Compound, Space group, Method, G_Hill [GPa], Aggregate Young's modulus Y (VRH) [GPa], Poisson's ratio (Voigt–Reuss–Hill average), Aggregate compressional wave velocity V_P [km s⁻¹], S-wave velocity of the polycrystalline material [km s⁻¹], θ_D from elastic constants [K]
Fe5Co2, Fmmm, MACE-MPA-0 (machine-learned potential), 98.68, 257.2, 0.303, 6.593, 3.504, 513.2